Computed values

Within PET-OMat-S (machine-learned potential), Sn3InAu10Co2 (No. 8) is found to have a highest zone-centre vibration of the computed cell of 159.1 cm⁻¹.

Within r2SCAN+D3(BJ)-ATM, ordered Cs0.5Rb0.5AuO (No. 71) is found to have a highest zone-centre vibration of the computed cell of 549.2 cm⁻¹ and an energy of mixing from RbAuO and CsAuO in the I4/mmm structure of 7.127 meV/atom.

ordered Cs2Ba0.5Ca0.5Cl2I0.5Br1.5 (No. 38) was studied in MACE-MPA-0 (machine-learned potential), where its highest zone-centre vibration of the computed cell equals 242.2 cm⁻¹.

PbAgCs2BrCl5 (No. 79) was studied in SevenNet-0 (machine-learned potential), where its highest zone-centre vibration of the computed cell equals 158.1 cm⁻¹.

TeSePtS6 (No. 8) was studied in PET-MAD-S 1.6+D3(BJ) (machine-learned potential), where its highest zone-centre vibration of the computed cell equals 339.5 cm⁻¹.

BiSbOS2 (No. 8) was studied in SevenNet-0 (machine-learned potential), where its highest zone-centre vibration of the computed cell equals 576.1 cm⁻¹ and its energy of mixing from Bi2OS2 and Sb2OS2 in the C2/m structure equals -2.875 meV/atom.

Within MACE-MPA-0 (machine-learned potential), Zn2Mg6S3O2SeTe2 (No. 25) (remark: doubtful: it relaxed to a cell whose proportions differ from the given one's by over 8%) is found to have a highest zone-centre vibration of the computed cell of 506.0 cm⁻¹ and an energy of mixing from Zn8S3O2SeTe2 and Mg8S3O2SeTe2 in the Pmm2 structure of 49.25 meV/atom.

Within vdW-DF3-opt1, GeScBiTe4 (I-4m2) is found to have a highest zone-centre vibration of the computed cell of 215.4 cm⁻¹.

Within MACE-MPA-0 (machine-learned potential), PdCa2O4 (No. 227) is found to have a highest zone-centre vibration of the computed cell of 528.2 cm⁻¹.

As4O2Se3S (Cm) was studied in SevenNet-0+D3(BJ) (machine-learned potential), where its highest zone-centre vibration of the computed cell equals 604.3 cm⁻¹.

Within EAM (force field), Pt4NiCo3Fe4 (No. 44) is found to have a highest zone-centre vibration of the computed cell of 323.6 cm⁻¹ and an energy of mixing from FeCoPt and FeNiPt in the P63/mmc structure of -0.065 meV/atom.

Within SevenNet-l3i5 (machine-learned potential), Ga5Cd3Mg (No. 42) (remark: doubtful: it relaxed to a cell whose proportions differ from the given one's by over 8%) is found to have a highest zone-centre vibration of the computed cell of 173.8 cm⁻¹ and an energy of mixing from MgCd8 and MgGa8 in the I4/mmm structure of 22.98 meV/atom.

Within GGA-PBEsol, ordered CsHgBrI0.5Cl1.5 (No. 6) is found to have a highest zone-centre vibration of the computed cell of 238.5 cm⁻¹.

Na2MnH6 (Fm-3m) was studied in GGA-PBEsol, where its highest zone-centre vibration of the computed cell equals 1736 cm⁻¹, its largest spin moment on one atom equals 3.016 μB, its Poisson's ratio (Hill average) equals 0.235, its longitudinal speed of sound in a polycrystal equals 4.710 km/s, its transverse speed of sound in a polycrystal equals 2.773 km/s and its elastic Debye temperature equals 415.8 K.

Within PET-MAD-S 1.6 (machine-learned potential), Hg2AlGa3Se4 (Cm) is found to have a highest zone-centre vibration of the computed cell of 392.9 cm⁻¹ and an energy of mixing from HgGa2Se2 and HgAl2Se2 in the C2/m structure of -5.106 meV/atom.

Within MACE-MPA-0 (machine-learned potential), Ca8MgZn5 (Amm2) is found to have a highest zone-centre vibration of the computed cell of 210.0 cm⁻¹ and an energy of mixing from Ca4Mg3 and Ca4Zn3 in the I4/mmm structure of -3.267 meV/atom.